Calculated properties

MACE-MPA-0 (machine-learned potential) gives monoclinic LaLu₂Y₃Bi₆ in #12 a transverse speed of sound in a polycrystal of 1.838 km/s and an elastic Debye temperature of 191.5 K. GGA-PBEsol gives tetragonal Ag₂AsPN₄ in #82 a transverse speed of sound in a polycrystal of 3.016 km/s and an elastic Debye temperature of 443.7 K. r²SCAN predicts that orthorhombic ordered In₀.₅Al₀.₅Sb in #25 has a transverse speed of sound in a polycrystal of 2.337 km/s and an elastic Debye temperature of 243.3 K. GGA-PBEsol predicts that monoclinic TeSe₅ in #5 has a transverse speed of sound in a polycrystal of 1.835 km/s and an elastic Debye temperature of 206.1 K. GGA-PBEsol predicts that orthorhombic HfTa₃Pt₈ in #71 has a transverse speed of sound in a polycrystal of 2.060 km/s and an elastic Debye temperature of 273.1 K. GGA-PBEsol gives orthorhombic ZnSiPSb in #24 a transverse speed of sound in a polycrystal of 2.970 km/s and an elastic Debye temperature of 347.8 K. GGA-PBEsol predicts that Be2HgZnTe4 in Cm has a transverse speed of sound in a polycrystal of 2.019 km/s and an elastic Debye temperature of 225.1 K. GGA-PBEsol predicts that monoclinic K₂InCl₅ in #5 has a transverse speed of sound in a polycrystal of 1.181 km/s and an elastic Debye temperature of 121.7 K. HSE predicts that orthorhombic BaGa₂Se₂Te₂ in #66 has a transverse speed of sound in a polycrystal of 1.696 km/s and an elastic Debye temperature of 174.8 K. r²SCAN predicts that triclinic Cd₂Mg₃ZnSe₆ in #1 has a transverse speed of sound in a polycrystal of 2.038 km/s and an elastic Debye temperature of 228.8 K. vdW-DF3-opt1 predicts that orthorhombic TiSiO₄ in #65 has a transverse speed of sound in a polycrystal of 5.904 km/s and an elastic Debye temperature of 933.4 K. r2SCAN+rVV10 predicts that monoclinic In₂BaCl₂Br₂ in #12 has a transverse speed of sound in a polycrystal of 1.086 km/s and an elastic Debye temperature of 110.3 K.